Calculated properties

Formula	Symmetry	Case	Method	Remark	Result
hydroxyl-covered anatase TiO2(001) with a terminal OH density of 4.7 × 10¹⁴ cm⁻²	-	surface O atom (bonded to Ti, and to Ti of the adsorbate; level with the adsorbate-free surface's top heavy atom) beside the adsorbed product of the step O-H* + TiF4 → O-TiF3* + HF, coverage 0.78 per nm²	r2SCAN+rVV10	the real surface's full reconstruction is left out; the product may have lower forms	bond length O-Ti 1.78 Å; bond length O-Ti (to the adsorbate) 1.81 Å
the reaction SiCl4* → SiCl3* + Cl* on Si-terminated C54-TiSi2(111) precovered with 13.2 F per nm²	-	1.36 nm² cell	harmonic transition-state theory on optB88-vdW//rev-vdW-DF2	the same calculation in rev-vdW-DF2 missed its lab check on clean surfaces' barriers; the surface itself rearranges; the layer rearranges into a lower form than its reference; the layer has a lower arrangement that the search missed; the barrier may be too high, as the path starts above the reactants' lowest state; counts from the reactant's rearranged layer; the top may be too high, as its layer is in a higher form than the reactant's; the search may have missed a lower arrangement of the layer; may include a further rebuilding of the surface; the layer is metastable; may be too fast, as any rise to the separated fragments isn't counted	log10 of the forward rate constant in s⁻¹ (200 °C) -18.3; log10 of the forward rate constant in s⁻¹ (300 °C) -13.0; log10 of the forward rate constant in s⁻¹ (400 °C) -9.3
bare Pd(111)	-	Cl atom (in Cl3Si; bonded to Si, and to Pd of the surface) of reacted SiHCl3 (split into Cl3Si (on Pd) and H (on Pd)), coverage 0.95 per nm²	RPBE ΔSCF on r2SCAN+rVV10 geometries	its lab check passed, but had no case like this; other products may be lower	core-level Cl 2p3/2 binding energy (from the Fermi level, calibrated to one measured line) 198.23 eV
inward diffusion of B at the Si-terminated hexagonal MoSi2(10-11) surface	-	1.4 B atoms/nm², from its most stable site on the surface to that up to 2.15 Å deep	rev-vdW-DF2 + harmonic transition-state theory	not checked against measurements	log10 of the rate constant in s⁻¹ (200 °C) 0.7; log10 of the rate constant in s⁻¹ (300 °C) 2.8; log10 of the rate constant in s⁻¹ (400 °C) 4.4
Langmuir–Hinshelwood step RhCl3* + Zn* → RhCl2* + ZnCl* on the (111) surface of Rh precovered with 15.9 Zn per nm²	-	1.01 nm² cell	rev-vdW-DF2	this method missed its lab check on clean surfaces' barriers; only an estimate, as no saddle converged; a reactant or product has no intact minimum; it binds differently on the clean surface	energy of the transition state less that on the clean surface, both relative to the gas 4.38 eV
AlN	-	Ti–C defect pair (Ti_Al–C_N), charge -1, spin 1/2, about Cs symmetry, nucleus: Ti with 1 C at 1.93 Å and 3 N at 2.02 to 2.10 Å, part of the defect and with the most spin	PBEsol on HSE06 geometries	not checked against measurements; the sign means little, as η is near 1	quadrupole coupling eQVzz/h of ⁴⁷Ti -28.2 MHz
MgO	-	Mn-for-Mg substitution (Mn_Mg), net spin 3 μB at charge +2 and 4 μB at charge +1	r2SCAN	the carrier changes its orbital on the way; from an extrapolated curve; such barriers missed their lab check, and real ones can be far lower	classical capture barrier from the configuration-coordinate curves (electron capture at charge +2) 1.36 eV
Mo(NH3)I3(ad) → Mo(NH2)I3(ad) + H(ad) on β-Mo2N(001) (Mo/N-terminated)	-	-	RPBE//rev-vdW-DF2	close to its periodic image, so may depend on the cell's size; only an estimate, as no saddle converged	activation barrier from the adsorbed reactant 0.60 eV
clean (010) surface of β-Ga2O3	-	surface Ga atom (bonded to 3 O, and to O of the adsorbate; 0.1 Å below the adsorbate-free surface's top heavy atom) beside intact adsorbed iPrOH, coverage 0.73 per nm²	PBEsol ΔSCF on r2SCAN+rVV10 geometries	its lab check passed, but had no case like this; the surface is metastable, as it has a lower form; its calibration, in a metal, may not carry over	core-level Ga 2p3/2 binding energy (from the vacuum level of the adsorbate-free surface, calibrated to one measured line) 1122.78 eV
a 4-atom Sn cluster on α-cristobalite SiO2(101) with 2.4 OSiMe3 and 2.4 OH per nm²	-	lowest form found, unreacted with the surface	rev-vdW-DF2	the same calculation in r2SCAN+rVV10 missed its lab check; may include a change of the surface itself; the program warned about an electronic state	binding energy per atom against free atoms (positive if bound) 2.41 eV
coherent epitaxial film of Al0.25Ga0.75N on the (0001) surface of GaN	-	Ga atom (bonded to 3 N at 1.96 to 2.00 Å; 1.9 Å from the defect's centre; 6.1 Å into the Al0.25Ga0.75N from the interface at the N face (000-1) of GaN) at an N vacancy (charge 0; spin moment 1 μB; 6.1 Å into the Al0.25Ga0.75N from the interface at the Ga face (0001) of GaN) in a stack	PBEsol ΔSCF on HSE06 geometries	atoms' shifts narrowly missed their lab check; one small model of the interface; the alloy is an ordered stand-in	initial-state part of the Ga 2p shift (relative to the same atom without the defect) 0.28 eV; final-state (screening) part of the Ga 2p shift (relative to the same atom without the defect) -0.58 eV
amorphous InGaZnO4 (cooled at 270 K/ps)	-	O atom (bonded to 2 In and 2 Zn; 3.06 Å from the defect) at an O vacancy with one H 2.7 Å away (charge -1; as H on metal; the missing O was bonded to 1 In, 1 Ga and 1 Zn; the metals nearest to the vacant site are In at 1.3 Å, Ga at 1.6 Å, Zn at 2.7 Å, In at 3.1 Å and Ga at 3.4 Å)	LAK on r2SCAN geometries	such values missed their lab check; a learned potential made the glass; metals trap two of the electrons, and in HSE06 such forms are almost never as stable as charge +1; the sign means little, as η is near 1	quadrupole coupling C_Q of ¹⁷O 1.84 MHz
In-Zn-O in the amorphous phase (In:Zn at. ratio 2:1)	-	O atom (bonded to 3 In and 1 Zn at 1.96 to 2.37 Å), defect-free, quenched sample 6	r2SCAN with semicore states	such values missed their lab check; a learned potential made the glass	quadrupole coupling C_Q of ¹⁷O 4.03 MHz
hydroxyl-covered wurtzite-type ZnO(0001) bearing 5.6 bridge-bonded OH groups per square nanometer	-	surface O atom (bonded to Zn, and to C of the adsorbate; accepting an H bond from O; 0.6 Å above the adsorbate-free surface's top heavy atom) beside intact adsorbed acetylacetone (enol), coverage 0.92 per nm²	r2SCAN ΔSCF on r2SCAN+rVV10 geometries	the slab has an unscreened polarization field; at best metastable, as a reacted form is lower; a bond of the surface opens	final-state (screening) part of the O 1s shift (relative to the substrate's own line) 1.01 eV
GaP	-	vacancy–N defect pair (V_Ga–N_P), charge -1, spin 1, about C3v symmetry, nucleus: P with 4 Ga at 2.36 to 2.39 Å, 3.93 Å from the atom with the most spin, mean of 6 alike	HSE06	-	net spin on the atom (in its Voronoi cell) 0.038 electrons; net s spin on the atom (in its PAW sphere) 0.002 electrons; net p spin on the atom (in its PAW sphere) 0.023 electrons
4H-SiC	-	vacancy–S defect pair (V_C–S_C), on the hexagonal site of C and the quasi-cubic site of C, net spin 0 μB at charge +2 and 1 μB at charge +1	DD-r2SCAN	such values missed their lab check	vertical emission energy if radiative (electron capture at charge +2) 1.14 eV; vertical photoionization energy (electron release from charge +1) 2.59 eV; vertical emission energy if radiative (hole capture at charge +1) 0.91 eV; vertical photoionization energy (hole release from charge +2) 2.36 eV
amorphous In-Ga oxide (In:Ga = 2:1)	-	In atom (bonded to 6 O; 3.51 Å from the defect) at an O vacancy holding one H (charge -1; as H on metal; the missing O was bonded to 2 In and 1 Ga; nearest metals Ga at 1.9 Å, In at 2.1 Å, In at 2.3 Å, In at 3.2 Å and Ga at 3.3 Å)	LAK on r2SCAN geometries	such values missed their lab check, which had only other elements; a learned potential made the glass; metals trap two of the electrons, and in HSE06 such forms are almost never as stable as charge +1	quadrupole coupling C_Q of ¹¹⁵In 259 MHz
adsorbed layer of atomic hydrogen on the Si/Ti-terminated Ti5Si3(0001) surface	-	10.4 H atoms/nm²	r2SCAN+rVV10 on rescaled rev-vdW-DF2 geometries	the same calculation in rev-vdW-DF2 missed its lab check on pure metals; the slab may have a lower magnetic state	mean adsorption energy per H atom (H taken from gaseous ½ H2, negative if exothermic) -0.41 eV
Nb4N3	I4/mmm	interstitial Mg diffusion	r2SCAN	-	Bader charge of Mg (in the lowest state) 1.49 e; magnetic moment of Mg (in the lowest state) 0 μB; relaxation volume (in the lowest state) 14.9 Å³; shortest Mg-N distance (in the lowest state) 2.25 Å; shortest Mg-Nb distance (in the lowest state) 2.32 Å
antipolar orthorhombic (Pbca) ZrO2 with La on 6.25% of the cation sites and compensating vacancies on 1.56% of the O sites	-	clamped to the polar phase's (001) plane at +2% biaxial strain, in its own lowest orientation, one quasi-random Zr30La2O63 cell	LDA	not checked against measurements	shortest edge of the pseudocubic cell 4.936 Å; middle edge of the pseudocubic cell 5.142 Å; longest edge of the pseudocubic cell 5.344 Å
ZrO2(001) (monoclinic, hydroxylated, 7.5 bridging OH/nm²)	-	band of the rock of CH3 bonded to Si (the highest in wavenumber of 3 such; 3 modes per cell) at the reacting site after the step O-H* + SiMe3(NMe2) → O-SiMe3* + HNMe2, 1.1 nm² cell	r2SCAN+rVV10	the product may have lower forms	share of the named motion in the band 69 %
Ga-Zn-O in the amorphous phase (Ga:Zn at. ratio 2:1)	-	Zn atom (neighbours O at 2.04, 2.06, 2.09, 2.16 and 2.19 Å; nearest metal Ga at 2.93 Å; 5.68 Å from the defect) at an O vacancy holding one H (charge 0; as H on metal; the missing O was bonded to 2 Ga and 1 Zn; nearest metals Ga at 1.8 Å, Ga at 2.0 Å, Zn at 2.4 Å, Ga at 3.6 Å and Ga at 3.6 Å)	HSE06 on r2SCAN geometries	not checked against measurements; a learned potential made the glass; it may ionize in a larger cell; the isotropic part lacks core polarization; this form is never the stable one in HSE06	isotropic ⁶⁷Zn hyperfine coupling 33.7 MHz; principal ⁶⁷Zn hyperfine value (smallest in size) 32.7 MHz; principal ⁶⁷Zn hyperfine value (middle in size) 33.1 MHz; principal ⁶⁷Zn hyperfine value (largest in size) 35.3 MHz
MgAl2O4 spinel	Fd-3m	Si on O's site	G0W0 from r2SCAN + r2SCAN relaxation energies	the host's gap may be too narrow; not converged with the cell's size; not checked against measurements	transition level above valence band (-1/-2) 6.83 eV
atomic oxygen bound to Mo(321) in the presence of 2.4 preadsorbed Cp ligands per nm²	-	1.67 nm² cell	rev-vdW-DF2	this method missed its lab check on clean surfaces; the layer has a lower arrangement that the search missed	formation energy (against H2O(g) and H2(g)) -1.74 eV
clean (10-10) facet of GaN	-	etch step (*N)2(*NH)GaBr → the surface without it + GaBr(g) (GaBr leaving; once the site has reacted with 1 HBr), 0.99 nm² cell	r2SCAN+rVV10	it's only for a move to another site; the saddle covers only part of the step; the saddle may be that of another motion; so low a frequency is only rough	lower bound on the transition state's imaginary frequency 30 cm-1
hafnon (HfSiO4)	-	Ti–Si defect pair (Ti_Hf–Si_Hf), charge +1, spin 1/2, about C1 symmetry, nucleus: O with 1 Si at 1.56 Å and 1 Hf at 2.01 Å, 2.63 Å from the atom with the most spin	HSE06	-	principal ¹⁷O hyperfine value (smallest in size) 3.19 MHz; principal ¹⁷O hyperfine value (middle in size) 3.36 MHz; principal ¹⁷O hyperfine value (largest in size) -20.7 MHz; core-polarization part of the isotropic ¹⁷O hyperfine coupling 6.51 MHz
a regular Ge-Ge bond with added 2 H near the interface of nitrided GeO2 on Ge(001)	-	1.1 Å into the Ge from interface 2	r2SCAN	one site in one model; the passivant doesn't stay bonded at the defect; its depth differs with its charge; not checked against measurements	binding energy (positive if bound) relative to 2 free H atoms (charge +2 before and after) 5.47 eV
cubic Sc2O3	-	La-for-Sc substitution (La_Sc), on the 8a site with 6 O neighbours at a mean 2.12 Å	DD-RSH-CAM	less sure for a partly filled d or f shell; the carriers may be the host's own; a charge may not be stable; the host's gap may be too wide	transition level above valence band (+2/0) 1.54 eV; transition level below conduction band (+2/0) 5.74 eV
In-Ga-O in the amorphous phase (In:Ga at. ratio 1:1)	-	O atom (bonded to 3 In and 1 Ga; to 2 In and 1 Ga without the defect; 3.30 Å from the defect) at an O vacancy with one H 2.1 Å away (charge -1; as H on metal; the missing O was bonded to 2 In and 1 Ga; the metals nearest to the vacant site are Ga at 1.6 Å, In at 2.0 Å, In at 2.2 Å, In at 3.7 Å and Ga at 3.7 Å)	r2SCAN	not checked against measurements; a learned potential made the glass; it may ionize in a larger cell; metals trap two of the electrons, and in HSE06 such forms are almost never as stable as charge +1; without the cell's charged background, about 0.2 eV higher per unit of positive charge; with the core hole its sign may differ	initial-state O 1s binding-energy shift (relative to its element's mean in the defect-free film) -0.23 eV; initial-state O 1s binding-energy shift (relative to the same atom without the defect) -0.05 eV
Si(111), with one F on each top Si atom, after adsorbing 1.7 F per nm²	-	1.15 nm² cell	HSE06//r2SCAN+rVV10	a rebuilt layer, which a real surface needn't reach; r2SCAN+rVV10 missed its lab check on level shifts	shift of the vacuum level from the unmodified surface (against the potential deep in the slab) 0.00 eV
In-Zn-O in the amorphous phase (In:Zn at. ratio 1:2)	-	O atom (bonded to 3 Zn; to 1 In and 3 Zn without the defect; 3.39 Å from the defect) at an O vacancy with two H 4.3 Å away (charge 0; as two H on metals; the missing O was bonded to 4 In; the metals nearest to the vacant site are In at 2.2 Å, In at 2.7 Å, In at 2.7 Å, In at 2.9 Å and Zn at 3.0 Å)	r2SCAN	such values missed their lab check; a learned potential made the glass; includes a lasting rearrangement of the glass	quadrupole coupling C_Q of ¹⁷O 4.59 MHz; field-gradient asymmetry η 0.39
monoclinic HfO2	-	Ti–C defect pair (Ti_Hf–C_O), charge +1, spin 1/2, on the O site with 3 Hf at a mean 2.08 Å, about C1 symmetry, nucleus: O with 1 C at 1.39 Å, 1 Ti at 2.06 Å and 2 Hf at 2.34 to 2.56 Å, 1.39 Å from the atom with the most spin	HSE06	this charge is never the stable one	isotropic ¹⁷O hyperfine coupling a -14.7 MHz; axial ¹⁷O hyperfine coupling b (A∥ = a + 2b) -18.1 MHz; quadrupole coupling eQVzz/h of ¹⁷O -6.96 MHz; field-gradient asymmetry η 0.16; net spin on the atom (in its Voronoi cell) 0.110 electrons; net s spin on the atom (in its PAW sphere) 0.002 electrons